First-principles data

Crystal, Symmetry, Case, Method, Result
Zr6InBi intermetallic, Pm-3, -, r2SCAN meta-GGA, density of electronic states g(E) within roughly 0.4 eV on either side of the Fermi level 1.179 states/eV per atom
Ba3SnN, P63/mmc, "neutral N vacancy, 30-atom cell", r2SCAN meta-GGA, density of electronic states g(E) within roughly 0.4 eV on either side of the Fermi level 0.727 states/eV per atom
Mg3Ag2Ga9 intermetallic, C2/m, -, r²SCAN+SOC, density of electronic states g(E) within roughly 0.4 eV on either side of the Fermi level 0.259 states/eV per atom
Pt2Se3, C2/m, "neutral Pt vacancy (next to 6 Se), 30-atom cell", DFT-LDA, density of electronic states g(E) within roughly 0.4 eV on either side of the Fermi level 0.462 states/eV per atom
Ta2Se, P4/nmm, "Na substituting for Ta (13-fold site), 1 in 16", r²SCAN+rVV10, density of electronic states g(E) within roughly 0.4 eV on either side of the Fermi level 0.419 states/eV per atom
A15 Cr3Rh, -, "Lu substituting for Rh, doped with 25% lutetium", DFT (PBEsol), density of electronic states g(E) within roughly 0.4 eV on either side of the Fermi level 1.207 states/eV per atom
lanthanum platinum aluminum silicide (LaPtAlSi2), I4mm, "neutral La self-interstitial, 45-atom supercell", HSEsol, density of electronic states g(E) within roughly 0.4 eV on either side of the Fermi level 0.298 states/eV per atom
vanadium tungsten silicide (V6WSi), Pm-3, "neutral Si vacancy, 32-atom supercell", r²SCAN+SOC, density of electronic states g(E) within roughly 0.4 eV on either side of the Fermi level 1.021 states/eV per atom
Mn6Fe2Co3Ge, Amm2, -, r2SCAN meta-GGA, density of electronic states g(E) within roughly 0.4 eV on either side of the Fermi level 0.561 states/eV per atom; spin polarization around the Fermi energy 64.93 %; largest local spin magnetic moment μ_spin 3.075 μ_B
CsCl-type YbPd, -, -, TASK, density of electronic states g(E) within roughly 0.4 eV on either side of the Fermi level 0.305 states/eV per atom
Y2Fe2CSn2, C2/m, -, HSE12s, density of electronic states g(E) within roughly 0.4 eV on either side of the Fermi level 0.398 states/eV per atom
Ag9Al2Sn intermetallic, P4/mmm, "Ga substituting for Al, 1/4 substitution", DFT-LDA, density of electronic states g(E) within roughly 0.4 eV on either side of the Fermi level 0.297 states/eV per atom